DFT results

perovskite ScCrO₃ was studied in r²SCAN, where its max. AM spin splitting equals 0.15 eV, its mean altermagnetic band splitting equals 0.018 eV and its E(lowest non-altermagnetic order) − E(lowest altermagnetic order) equals 1.3 meV per magnetic atom.